DFT results

arsenic on the gallium site near the interface of Al2O3 on cation-terminated In0.5Ga0.5As(001), depth 0.6 Å into In0.5Ga0.5As from interface 1 (top cation-terminated In0.5Ga0.5As(001)/Al2O3 interface), bonded to 2 As and 2 O by DFT-HSE06 (remark: one site in one model; one charge is only metastable; not converged with the cell's size; this method missed its lab check; includes rebonding) -> vertical trap level above E_V of In0.5Ga0.5As, charge state -1 → 0 0.63 eV, E_relax after vertical transition (-1 → 0) 1.01 eV, total mass-weighted displacement, 0/-1 15.9 amu^½ Å